Calculated properties

Ca2LuTaO6 in P21/c / r2SCANh / volume: 12.7 Å^3/atom
TaSbO3 in P1, spin-restricted / r2SCAN+D4 / volume: 15.3 Å^3/atom
CsBaF3 in R3c / r2SCAN+rVV10 / volume: 24.2 Å^3/atom
CsLiTiS3 in Cmcm / r2SCAN+rVV10 / volume: 23.6 Å^3/atom
Mn3Br5 in Pm / r2SCAN+U / volume: 28.0 Å^3/atom
In2ZrBr6 in P4/mnc / DFT (r2SCAN) / volume: 32.9 Å^3/atom
K3MoF6 in Fm-3m / r2SCAN+U / volume: 18.4 Å^3/atom
LiCaBi in P4/nmm / r2SCAN+rVV10 / volume: 26.1 Å^3/atom